First-principles data

a mean-field microkinetic model on r2SCAN+rVV10//rev-vdW-DF2 (worse than guessing on published processes) predicts that thermal ALD of ruthenium by successive exposures of Ru(0001) to Ru(acac)2(CO)2, NH3 and H2 (doses: 10 Pa for 2 s then 100 Pa for 10 s then 100 Pa for 10 s, with 5 s purges, acac: acetylacetonate) (remark: this model missed its lab check; the model has no sink for the precursor's carbon, so any that stays limits growth; no growth of Ru, with solid C favoured; that may be false, as this functional puts deposition too far uphill; not yet steady) has a net growth per cycle (GPC) of Ru at 100 °C of 0.011 atoms/nm².